{"compound": "Ag1 Hf4 Pd1", "space_group": "Cmmm", "method": "hybrid DFT (HSE06)", "calculated E_gap [eV]": 0.00}
{"compound": "B4N3P", "space_group": "Cm", "method": "DFT (LDA)", "calculated E_gap [eV]": 0.79}
{"compound": "K3TaS2Se2", "space_group": "Fmm2", "method": "hybrid DFT (HSE06)", "calculated E_gap [eV]": 3.17}
{"compound": "In3 O6 Sc1", "space_group": "R3", "method": "DD-RSH-CAM", "calculated E_gap [eV]": 4.83}